Simulation summary

Crystal  Symmetry  System  Method  Remark  Result
beta-Ga2O3  -  C substitutional on O (C_O), in its lowest form at each charge  hybrid DFT (HSE06)  an unsure charge correction; not checked against measurements  relaxation volume (charge +4, Fermi level at the valence band top) 10.6 Å³; relaxation volume (charge +4, Fermi level at the conduction band bottom) 40.2 Å³
an isolated pair of neutral Ca and Sc atoms  -  lowest electronic state found, relative to the separate atoms  scalar-relativistic Hartree-Fock  not checked against measurements  interaction energy (1.8 Å apart) 7.395 eV; interaction energy (2 Å apart) 4.557 eV; interaction energy (2.2 Å apart) 2.966 eV; interaction energy (2.4 Å apart) 1.931 eV; interaction energy (2.6 Å apart) 1.237 eV; interaction energy (2.8 Å apart) 0.782 eV
zinc-blende Si0.5Ge0.5  F-43m, No. 216  vacancy–P complex (V_Si–P_Ge), an ordered alloy, charge -1, spin 1, about C3v symmetry, nucleus: Ge with 3 Si at 2.41 to 2.43 Å, with the most spin, mean of 3 alike  hybrid DFT (HSE06)  the ground state is unsure; the isotropic part lacks core polarization  isotropic ⁷³Ge hyperfine coupling a -116 MHz; axial ⁷³Ge hyperfine coupling b (A∥ = a + 2b) -6.65 MHz
single Hf_Si defect 4.2 Å beneath the Si-terminated TaSi2(10-12) surface  -  -  rev-vdW-DF2  this method missed its lab check on pure metals  substitution energy (Hf taken from solid Hf, Si returned to solid Si) 1.52 eV
monoclinic HfO2  P21/c, No. 14  interstitial Mn atom (Mn_i), with the pure elements as reservoirs  r2SCAN with HSE06 band edges  a lower state may be missing; not checked against measurements  formation energy with Fermi level in mid gap 1.25 eV; most stable charge with Fermi level in mid gap 2 e
bare Mo(110)  -  Cl atom (bonded to Si, and to Mo of the surface; one of 2 alike) of intact adsorbed Si(nPr)Cl3, coverage 0.89 per nm²  r2SCAN+rVV10  at best metastable, as a reacted form is lower  bond length Cl-Si 2.08 Å; bond length Cl-Mo (to the surface) 2.73 Å; height above the adsorbate-free surface's top heavy atom 2.8 Å
aqueous conversion of [Pb(C6H5N3)(H2O)4]²⁺ (roughly square pyramidal, singlet, ligand bound by 1 ring N, protonated at ring N) to [Pb(C6H5N3)(H2O)3]²⁺ (seesaw, singlet, ligand bound by 1 ring N, protonated at ring N)  -  balanced by liquid water; ligand, in any protonation state: benzotriazole  LC-ωPBE-D3(BJ)/SMD//B3LYP-D4 with no outer waters  not checked against measurements  standard Gibbs energy change at 25 °C -2.1 kJ/mol
a-InGaZnO (In:Ga:Zn = 1:3:2)  -  O atom (bonded to 2 Ga and 2 Zn; 3.54 Å from the defect) at an O vacancy holding one H (charge +1; as H on metal; the missing O was bonded to 3 Ga; nearest metals Ga at 1.7 Å, Ga at 1.9 Å, Ga at 2.0 Å, Zn at 3.5 Å and Zn at 3.5 Å)  LAK on r2SCAN geometries  such values missed their lab check; a learned potential made the glass; the sign means little, as η is near 1  quadrupole coupling C_Q of ¹⁷O -3.11 MHz
the transition state of the gas-phase oxidative addition RhCl(PF3)2 + Si2H6 → Rh(SiH3)2Cl(PF3)2  -  singlet path  ωB97X-D3(BJ)  -  Si-Si distance (breaking bond) 2.43 Å; Si-Si Mayer bond order (breaking bond) 0.70; Rh-Si distance (shorter forming bond) 2.42 Å; Rh-Si Mayer bond order (shorter forming bond) 0.50; Rh-Si distance (longer forming bond) 2.59 Å; Rh-Si Mayer bond order (longer forming bond) 0.44
anatase TiO2:Be (1 Be replacing Ti, 1 O vacancy, 12-formula-unit cell)  -  lowest arrangement found, stress-free, space group Cm  r2SCAN+rVV10  not checked against measurements  effective coordination number of Be 4; largest displacement of Be from its ideal site 0.59 Å; largest displacement of O from its ideal site 0.54 Å
amorphous In-Zn oxide (In:Zn = 1:3)  -  O atom (bonded to 1 In and 3 Zn; 2.48 Å from the defect) at an O vacancy holding one H (charge -1; as H on metal; the missing O was bonded to 1 In and 3 Zn; nearest metals Zn at 1.9 Å, Zn at 2.0 Å, Zn at 2.1 Å, In at 2.1 Å and Zn at 3.0 Å)  DFT (r2SCAN)  such values missed their lab check; a learned potential made the glass; it may ionize in a larger cell; metals trap two of the electrons, and in HSE06 such forms are almost never as stable as charge +1  quadrupole coupling C_Q of ¹⁷O 2.18 MHz; field-gradient asymmetry η 0.67
beta-N4Si3  P63/m, No. 176  vacancy–Al complex (V_N–Al_Si), in its lowest form at each charge  DFT (r2SCAN)  not checked against measurements  relaxation volume (charge +2, Fermi level at the valence band top) 9.6 Å³; relaxation volume (charge +2, Fermi level at the conduction band bottom) 14.2 Å³; slope of the formation energy with tensile biaxial strain in the (001) plane (charge +2, Fermi level at the valence band top) -338 meV/%; slope of the formation energy with tensile strain under uniaxial stress along [100] (charge +2, Fermi level at the valence band top, minimum over orientations) -132 meV/%; slope of the formation energy with tensile strain under uniaxial stress along [100] (charge +2, Fermi level at the valence band top, maximum over orientations) -70 meV/%
gaseous RuEt⁻  -  anion of: ethylruthenium  ωB97M-V//ωB97X-D3(BJ)  spin-contaminated  ground-state spin multiplicity 3
cubic AlRu  Pm-3m, No. 221  hydrogen trapped by the aluminum vacancy, H next to 1 Ru and 1 Al, one Ru atom moved from its own site to a site of Al  DFT (r2SCAN)  rough, from a coarse k-mesh  relaxation volume 0.2 Å³
the aqueous cleavage of the Ge-O bond of Ge(OH)3-OSiH3 (a cluster model of SiGe's oxide) by HF2⁻  -  3 further explicit waters, etchant at 1 mol/L, an alternative to the lowest path found, associative path  ωB97M-V/SMD//B3LYP-D4  this method missed its lab check; the vibrations don't confirm a saddle  Gibbs energy barrier at 25 °C (largest rise from the reactants or any minimum reached first) 34.6 kJ/mol
cubic NTa  Fm-3m, No. 225  O randomly substituted for N, 2.9 per 100 lattice sites, or 6% of the N sites, atoms at rest, averaged over directions  PBEsol + Kubo-Greenwood  not checked against measurements; unreliable and perhaps mostly an artifact, as the method gives even the perfect crystal a sizable resistivity; the perfect host distorts too; part may come from the host's own distortion  residual resistivity 35.8 μΩ cm; residual resistivity per defect concentration 12 μΩ cm per % of sites